Q: What does AM05 give for NaLiHgTe₂ [#119]?
A: The enthalpy of formation is -0.65 eV atom⁻¹.

Task: estimate the HSE06 result for WMo₅N₃ [#156].
Answer: C33 622.1 GPa, C44 97.93 GPa, Poisson's ratio from the Hill-averaged bulk and shear moduli 0.363, polycrystalline longitudinal sound velocity 6.719 km s⁻¹, speed of sound (shear waves, polycrystal) 3.117 km s⁻¹ and Debye characteristic temperature from elastic data 459.8 K

Q: What does PBEsol give for Ba₅AuZn₄ [#123] (-0.75% strain applied along the [100] axis)?
A: The N(E) within ~0.2 eV of E_F is 0.845 states/eV per atom, the strain energy is 0.145 meV per atom and the axial stress under uniaxial loading (tensile positive) is -0.262 GPa.

Task: estimate the PBEsol result for Ta₄W₅ [#164].
Answer: lowest ω_opt(Γ) (< 0 if imaginary) 105.4 cm^-1

Task: estimate the PBEsol result for Mo₆NiGa [#200].
Answer: power reflection coefficient at 589 nm 62.45 %, refractive index at 589 nm 4.407, extinction coefficient k at 589 nm 4.208, refractive index at 193 nm 1.090 and extinction coefficient k at 193 nm 3.013

Q: What does WC give for V₃Cr₃Sb₂ [#155]?
A: The N(E) within ~0.2 eV of E_F is 0.812 states/eV per atom.

Task: estimate the HSE06 result for Ti₄TaCrGe₄ [#156].
Answer: calculated bandgap 0.00 eV

Task: estimate the PET-MAD-S 1.6 (machine-learned potential) result for BaP [#187].
Answer: enthalpy of formation -1.20 eV atom⁻¹

Q: What does LDA give for K₂SeCl₄I₂ [#139]?
A: The V/N is 28.2 A^3/atom.

Q: What does SCAN give for Cu₄Al₂InBS₈ [#5] ((001)-plane biaxial strain: -1%)?
A: The average electron effective mass is 0.29 m₀.

Task: estimate the MVS result for Pb2CdBeS4 [P3m1] (on the lattice of Pb2CdBeSe4).
Answer: average electron effective mass 1.08 m₀

Q: What does rigid-ion Morse (force field) give for BaCu2O2 [I41/amd] (+3% uniaxial strain along [001]) (remark: doubtful: it relaxed to a cell whose proportions differ from the given one's by over 8%)?
A: The strain energy is 4.762 meV per atom and the axial stress under uniaxial loading (tensile positive) is 3.072 GPa.